{"formula": "Cr3Cu2MnO8", "sg": "R-3m", "xc": "r2SCAN+U", "average QTAIM atomic volume of Cu [Å3]": 12.0, "average QTAIM atomic volume of Mn [Å3]": 6.8, "average QTAIM atomic volume of Cr [Å3]": 7.6, "average QTAIM atomic volume of O [Å3]": 11.3}
{"formula": "Ge3Pd2Sr3", "sg": "Cmcm", "xc": "r2SCAN meta-GGA", "average QTAIM atomic volume of Sr [Å3]": 20.0, "average QTAIM atomic volume of Pd [Å3]": 25.1, "average QTAIM atomic volume of Ge [Å3]": 28.1}
{"formula": "BC3Lu3", "sg": "Cmcm", "xc": "r2SCAN meta-GGA", "average QTAIM atomic volume of Lu [Å3]": 13.3, "average QTAIM atomic volume of B [Å3]": 4.7, "average QTAIM atomic volume of C [Å3]": 17.4}
{"formula": "CaScPdPt", "sg": "F-43m", "xc": "r2SCAN meta-GGA", "average QTAIM atomic volume of Ca [Å3]": 11.8, "average QTAIM atomic volume of Sc [Å3]": 11.3, "average QTAIM atomic volume of Pd [Å3]": 24.4, "average QTAIM atomic volume of Pt [Å3]": 28.8}
{"formula": "Li2Se3U", "sg": "C2/m", "xc": "r2SCAN meta-GGA", "average QTAIM atomic volume of Li [Å3]": 4.1, "average QTAIM atomic volume of U [Å3]": 20.4, "average QTAIM atomic volume of Se [Å3]": 36.4}
{"formula": "CaCu2S2", "sg": "I4_1/amd", "xc": "r2SCAN meta-GGA", "average QTAIM atomic volume of Ca [Å3]": 13.4, "average QTAIM atomic volume of Cu [Å3]": 16.5, "average QTAIM atomic volume of S [Å3]": 26.1}
{"formula": "Zr3PtAl3Si2", "sg": "P-62m", "xc": "r2SCAN meta-GGA", "average QTAIM atomic volume of Zr [Å3]": 14.9, "average QTAIM atomic volume of Pt [Å3]": 31.9, "average QTAIM atomic volume of Al [Å3]": 8.3, "average QTAIM atomic volume of Si [Å3]": 26.1}
{"formula": "CuMg31O32", "sg": "P4/mmm", "xc": "r2SCAN+U", "average QTAIM atomic volume of Cu [Å3]": 8.7, "average QTAIM atomic volume of Mg [Å3]": 4.4, "average QTAIM atomic volume of O [Å3]": 14.0}